| Compound | System | Theory | Remark | ε(+2/+1) − E_VBM, a-InGaZn4O7 [eV] |
|---|---|---|---|---|
| an O vacancy near the interface of amorphous HfO2 on amorphous InGaZn4O7 | 2.7 Å into the amorphous InGaZn4O7 from interface 1, at a site bonded to 1 Ga + 3 Zn | DFT (r2SCAN) | one site in one model; one charge is only metastable; includes a wider rearrangement of the stack; not converged with the cell's size; a lower structure may be missing; the same calculation in HSE06 missed its lab check | 2.58 |
| an O vacancy near the interface of amorphous Al2O3 on amorphous InGaZn4O7 | 5.0 Å into the amorphous InGaZn4O7 from interface 2, at a site bonded to 1 Ga + 3 In + 1 Zn | TASK | one site in one model; a metastable level in HSE06; the glass itself may hold the carrier; not converged with the cell's size; a lower structure may be missing; the same calculation in HSE06 missed its lab check | 1.55 |